ωB97M-V//r²SCAN+rVV10 gives the reaction O-Co(iPr-amd)* + NH3 → O-Co(NH2)* + HiPr-amd (co-reactant's ligand exchange; following O-H* + Co(iPr-amd)2 → O-Co(iPr-amd)* + HiPr-amd; the grafted Co is bonded to one O and one OH of the surface; iPr-amd = N,N'-diisopropylacetamidinato) on α-cristobalite SiO2(101) terminated by 4.9 non-geminal single silanol groups per nm² (1.63 nm² cell) (remark: not checked against measurements; the reference surface isn't in its lowest form; the reference surface relaxed to a lower form) an adsorption energy before reaction (negative if bound) of -0.93 eV, a reaction energy (from the separated reactants to the separated products) of 1.25 eV, a reaction energy (from the separated reactants to the separated products, at the best site found) of 0.96 eV, a reaction energy (from the separated reactants to the adsorbed products, before desorption) of -0.49 eV and a desorption energy of the gaseous product of 1.74 eV.